aluminium nitride, defect pair of a C-on-N substitution and a Zn-on-Al substitution by HSE06 (remark: C_N–Zn_Al(+3) has rearranged away from the named sites) → metastable (+3/+2) charge transition level above the VBM 1.25 eV, metastable (+3/+2) charge transition level below the CBM 4.35 eV